compound, symmetry, theory, unit-cell parameter a [angstrom], length of lattice vector b [angstrom], lattice constant c [angstrom], mass per unit volume [g cm⁻³], average distance from each atom to its closest neighbor [angstrom], shortest Si–neighbor distance in the first coordination shell [angstrom]
orthorhombic TaGeSi, "Fdd2, No. 43", DFT-r2SCAN, 4.866, 8.696, 8.736, 10.12, 2.566, 2.533